First-principles data

| formula | symmetry | method | volume [Å^3/atom] |
|---|---|---|---|
| Hg₈SeS₄Te₃ | Cmm2 | PET-OMat-S (machine-learned potential) | 29 |
| Al₃As₂Sb | Imm2 | DFT-PBEsol | 25 |
| NaAgCl2 | P4/mmm | DFT-r2SCAN | 21 |
| GaAlB₂N₄ | Cm | r2SCAN+D3(BJ) | 8 |